DFT results

Crystal, Space group, Method, Mean distance between the titanium site and the 8 closest atoms [Å]
Pd2CoNiTi2Si2, Pm, PBEsol, 2.622
LaTiTaNbO8, P2, r2SCAN, 2.393
TiYTa2O8, C2, PBEsol, 2.211
PtCo3Ti2Si2, Pm, r2SCAN, 2.555